At the ωB97M-V/SMD//B3LYP-D4 with no outer waters level, Ca(HO2)(H2O)6⁺ (aq) (distorted dodecahedral, singlet, ligand bound by 1 O and 1 OH, protonated at coordinated O; ligand, in any protonation state: peroxide) shows a Wiberg bond index between Ca and the ligand O atom of 0.08, a Wiberg bond order from Ca to the ligand's OH of 0.04, a lowest Ca–OH2 Wiberg bond index of 0.05 and a max. WBI(Ca–OH2) of 0.06.